{"formula": "solid Al(C9H21Si2)3 (C9H21Si2 has SMILES C[Si](C)(C)C=C[CH-][Si](C)(C)C)", "case": "2 formula units per primitive cell of the P-1 molecular crystal", "xc": "rev-vdW-DF2", "mean Al–C bond distance [Å]": 1.977, "shortest intermolecular d(H···H) [Å]": 2.14, "shortest intermolecular carbon–hydrogen contact distance [Å]": 2.87, "shortest intermolecular d(C···C) [Å]": 3.70}